{"formula": "monoclinic TaNbGe4", "sg": "C2/m, monoclinic", "xc": "HSE12+SOC", "computed band gap [eV]": 0.00}